Computed values

r2SCAN, for its lowest face gives CuNbMoS4 (space group Pm) a surface energy of 0.55 J/m².

Our DFT code (r2SCAN) predicts that Sb in Ge(001) at −2% strain under As at Δμ = −0.3 eV has a surface energy of 0.632 J/m², a clearing potential of -0.717 eV, a mean surface stress of 1.70 N/m, a distance to a phase boundary of 0.42 eV and a segregation energy of -1.67 eV.

VASP (PBE) gives Ge in Si(001) under −3% strain exposed to Sb at Δμ_Sb = −0.3 eV a surface energy of 0.670 J/m², a clearing potential of -0.811 eV and a distance to a phase boundary of 0.51 eV.

r2SCAN, for its lowest face gives tetragonal LaNiGaGe2 (space group I4mm) a surface energy of 0.96 J/m² and a work function of 3.90 eV.

DFT (r2SCAN) gives B in Si(001) under −3% strain exposed to Cl at Δμ_Cl = −0.27 eV a surface energy of 0.682 J/m², a clearing potential of -0.947 eV, a distance to a phase boundary of 0.68 eV and a segregation energy of 0.139 eV.